First-principles data

Q: What does DFT (PBEsol) give for cubic Ge3N4 [I-43d]?
A: The volume per atom is 11 Å^3/atom.